Computed values

Fe7Pt3Ni2 (space group P2/m), W substituting for Fe (site 4 of 5), 1 in 14 / PET-OMat-S (machine-learned potential) / energy of substitution: 0.2 eV